Task: estimate the DFT-PBEsol result for Zr4CP3 [Pm-3m].
Answer: compression modulus 161 GPa

Q: What does DFT-HSE06 give for Ga4NP2Sb [P3m1]?
A: The D(E) averaged from about 0.2 eV below to about 0.2 eV above EF is 0.083 states/eV per atom.

Q: What does DFT-PBEsol give for tetragonal Ti2ZrZn [P4mm]?
A: The ΘD (elastic) is 344.0 K.

Q: What does PET-OMAD-S (machine-learned potential) give for orthorhombic potassium magnesium vanadate (KMgVO4) [Cmcm]?
A: The min. optical phonon freq. at Γ (imag. as negative) is -93.46 cm-1.